With hybrid DFT (HSE06), we obtain for Sc4O3S3 in P2/m, no. 10 (pressure: 12 GPa) a calculated lowest direct bandgap of 0.665 eV.
Calculations on NbWSe2Te2 in P3m1, no. 156 (+0.8% (0001) biaxial strain) with rev-vdW-DF2 yield a strain energy of 1.376 meV atom⁻¹ and an average in-plane normal stress (+ tensile, − compressive) of 1.265 GPa.
Calculations on InGa2Al3N6 in Cm (-0.5% uniaxial strain along [001]) with DFT (r2SCAN) yield a cell parameter a of 16.71 Å, a b-axis lattice constant of 3.194 Å, a c lattice constant of 5.167 Å, a crystal density of 5.049 g/cm³, an average nearest-neighbor distance of 1.910 Å and a shortest N nearest-neighbour distance of 1.847 Å.
Calculations on Fe2Mn3V4O18 (iron manganese vanadium oxide) in P-1, no. 2 with DFT (r2SCAN) yield a magnetic moment of 0.04 μB/atom.